Computed values

We ran rev-vdW-DF2 on IrH(PF₃)₄(ads) → Ir(PF₃)₄(ads) + H(ads) on Ir(111) at a P precoverage of 5.0 nm⁻² (lateral cell area: 1.61 nm²) (remark: this method missed its lab check on clean surfaces' barriers) and found that its forward activation barrier from the adsorbed reactant is 1.39 eV, its activation barrier for the back reaction starting from separately adsorbed products is 1.81 eV and its saddle-point energy with respect to the gaseous reactant is 0.83 eV.
We ran r2SCAN+rVV10//rev-vdW-DF2 on the reaction Rh(C2H4)2(acac)* → Rh(C2H4)2* + acac* on Rh(211) precovered with 7.3 CO per nm² (1.78 nm² cell, acac: acetylacetonate) (remark: the same calculation in rev-vdW-DF2 missed its lab check on clean surfaces' barriers; the barrier may be far too high, as the path may not begin at the reactant's lowest pose; a lower path may have been missed; the slab's lower magnetic state isn't used) and found that its forward activation barrier from the adsorbed reactant is 0.59 eV and its saddle-point energy with respect to the gaseous reactant is -1.52 eV.
When HCHO* dissociating to HCO* + H* on Ru(0001) at 3.1 Me-amd/nm² (1.59 nm² cell, Me-amd: N,N'-dimethylacetamidinate) is calculated with rev-vdW-DF2 (remark: this method missed its lab check on clean surfaces' barriers), the forward activation barrier from the adsorbed reactant is 0.05 eV.